[r²SCAN] orthorhombic silver palladium oxide Ag₂PdO₂ (Immm), +2% (010) biaxial strain, out-of-plane dimension fixed: lowest optical phonon at the zone centre (negative if imaginary) = 34.44 cm⁻¹
[PBEsol] Ti3Ge (Pm-3n): lowest optical phonon at the zone centre (negative if imaginary) = 135.5 cm⁻¹, reflectance at 589 nm = 54.95 %, refractive index at 589 nm = 2.141, refractive index at 193 nm = 1.887, extinction coefficient at 193 nm = 2.511
[PET-MAD-S 1.6 (machine-learned potential)] trigonal C4 Si1 Ta2 Ti1 (P3m1): lowest optical phonon at the zone centre (negative if imaginary) = 91.23 cm⁻¹
[PET-OMat-S (machine-learned potential)] Hf2W (C2/m): lowest optical phonon at the zone centre (negative if imaginary) = 74.83 cm⁻¹
[SevenNet-0 (machine-learned potential)] monoclinic lead copper oxide PbCu₃O₄ (Pc) (remark: doubtful: it relaxed to a cell whose proportions differ from the given one's by over 8%): lowest optical phonon at the zone centre (negative if imaginary) = 35.97 cm⁻¹
[PBEsol] tetragonal molybdenum chromium rhodium nitride Mo₂CrRhN (P4/mmm): lowest optical phonon at the zone centre (negative if imaginary) = -96.71 cm⁻¹
[GFN1-xTB (tight binding)] trigonal Al8 As3 P4 Sb1 (P3m1): lowest optical phonon at the zone centre (negative if imaginary) = 12.50 cm⁻¹
[PBEsol] Ta3Ru4Zn (R-3m): lowest optical phonon at the zone centre (negative if imaginary) = 105.7 cm⁻¹
[PET-OMAD-S (machine-learned potential)] trigonal copper silicide Cu₂Si₃ (P3̄m1): lowest optical phonon at the zone centre (negative if imaginary) = 107.3 cm⁻¹
[HSE06] MoPtGa (Cmmm) (remark: doubtful: it relaxed to a cell whose proportions differ from the given one's by over 8%): lowest optical phonon at the zone centre (negative if imaginary) = -61.01 cm⁻¹
[HSE06] cubic scandium platinum boride Sc₂Pt₆B (Fm3̄m): lowest optical phonon at the zone centre (negative if imaginary) = 75.93 cm⁻¹
[PET-OMAD-S+D3(BJ) (machine-learned potential)] tetragonal CHN (I4mm), 1 GPa: lowest optical phonon at the zone centre (negative if imaginary) = 241.5 cm⁻¹
[PBEsol] tetragonal Ta-W-Al compound Ta₂WAl (P4/mmm): lowest optical phonon at the zone centre (negative if imaginary) = 119.1 cm⁻¹
[MACE-MPA-0 (machine-learned potential)] cubic potassium calcium lead chloride K₂CaPbCl₆ (Fm3̄m): lowest optical phonon at the zone centre (negative if imaginary) = -63.02 cm⁻¹
[PET-OMat-S (machine-learned potential)] rhombohedral Ge1 Hg1 Mn2 O6 (R3): lowest optical phonon at the zone centre (negative if imaginary) = 65.86 cm⁻¹
[LDA] SrCd2As2 (P-3m1), +1.6% uniaxial strain along [0001]: lowest optical phonon at the zone centre (negative if imaginary) = 61.99 cm⁻¹